Calculated properties

compound	space group	system	method	remark	result
alpha-quartz SiO2	P3221	C on Si's site next to Sn on Si's site, in its lowest form at each charge	r2SCAN	not checked against measurements	relaxation volume ΔV_rel of the 0 charge state -12.2 Å3; biaxial strain coefficient of the formation energy, (001) plane, tensile strain positive, charge state q = 0 49 meV/%; strain derivative of the defect formation energy for uniaxial stress along [100] (tensile strain positive), charge state 0, minimum over defect orientations -19 meV/%; strain derivative of the defect formation energy for uniaxial stress along [100] (tensile strain positive), charge state 0, maximum over defect orientations 73 meV/%
m-HfO2	-	tantalum-aluminum pair (Ta_Hf–Al_Hf), in its lowest form at each charge	HSE06	not checked against measurements	relaxation volume in charge state -1 with the Fermi level at the valence band maximum -6.0 Å3; charge-state -1 relaxation volume, Fermi level pinned to the conduction band edge -6.1 Å3
α-Al2O3	R-3c, rhombohedral	calcium-calcium pair (Ca_Al–Ca_Al), in its lowest form at each charge	HSE06	the pair may not be bound; not checked against measurements	relaxation volume in charge state -2 with the Fermi level at the valence band maximum 25.4 Å3; charge-state -2 relaxation volume, Fermi level pinned to the conduction band edge 9.0 Å3; linear strain dependence of the formation energy under in-plane biaxial tension on (001), defect charge -2, Fermi level pinned at the valence band edge -963 meV/%; lowest slope of formation energy vs. tensile strain among defect orientations, uniaxial stress along [100], charge -2, Fermi level at the valence band maximum -359 meV/%; formation energy change per unit tensile strain under [100] uniaxial stress, highest value over orientations, q = -2, EF at the valence band maximum -318 meV/%
GaAs	-	vacancy-sulfur pair (V_As–S_As), in the lowest form on its migration path	PBEsol	a rival form or path lies close; the same calculation in r2SCAN missed its lab check	relaxation volume in charge state -2 with the Fermi level at the valence band maximum -15.6 Å3; charge-state -2 relaxation volume, Fermi level pinned to the conduction band edge -49.8 Å3
GaN	-	phosphorus-iron pair (P_N–Fe_Ga), in its lowest form at each charge	DD-r2SCAN	not checked against measurements	relaxation volume ΔV_rel of the 0 charge state 14.7 Å3; biaxial strain coefficient of the formation energy, (001) plane, tensile strain positive, charge state q = 0 -315 meV/%; formation energy change per unit tensile strain under [100] uniaxial stress, defect charge 0 -106 meV/%
4H-SiC	-	carbon-boron pair (C_Si–B_Si), in its lowest form at each charge	r2SCAN	not checked against measurements	relaxation volume ΔV_rel of the 0 charge state -13.2 Å3; biaxial strain coefficient of the formation energy, (001) plane, tensile strain positive, charge state q = 0 311 meV/%; strain derivative of the defect formation energy for uniaxial stress along [100] (tensile strain positive), charge state 0, minimum over defect orientations 75 meV/%; strain derivative of the defect formation energy for uniaxial stress along [100] (tensile strain positive), charge state 0, maximum over defect orientations 177 meV/%
diamond cubic Si	Fd-3m	Te on Si's site next to Te on Si's site, in its lowest form at each charge	DD-r2SCAN	-	relaxation volume in charge state +2 with the Fermi level at the valence band maximum 26.6 Å3; charge-state +2 relaxation volume, Fermi level pinned to the conduction band edge 21.2 Å3; linear strain dependence of the formation energy under in-plane biaxial tension on (001), defect charge +2, Fermi level pinned at the valence band edge -208 meV/%; lowest slope of formation energy vs. tensile strain among defect orientations, uniaxial stress along [110], charge +2, Fermi level at the valence band maximum -123 meV/%; formation energy change per unit tensile strain under [110] uniaxial stress, highest value over orientations, q = +2, EF at the valence band maximum -72 meV/%
HfSiO4	I4_1/amd, tetragonal	yttrium-yttrium pair (Y_Hf–Y_Hf), in its lowest form at each charge	HSEsol	not checked against measurements	relaxation volume ΔV_rel of the 0 charge state 17.8 Å3